Simulation summary

underdense amorphous InGaZnO4 of density 4.75 g/cm³, In atom (bonded to 5 O; to 6 O without the defect; 2.43 Å from the defect) at an O vacancy (charge +2; the missing O was bonded to 1 In and 2 Ga; nearest metals Ga at 1.9 Å, Ga at 2.0 Å, In at 2.4 Å, Ga at 3.3 Å and Ga at 3.5 Å) by DFT (r2SCAN) (remark: not checked against measurements; a learned potential made the glass; without the cell's charged background, about 0.2 eV higher per unit of positive charge; with the core hole its sign may differ) => initial-state In 1s core-level binding energy shift relative to the In average in the defect-free film 0.28 eV, initial-state In 1s core-level binding energy shift relative to the same atom in the defect-free structure 0.41 eV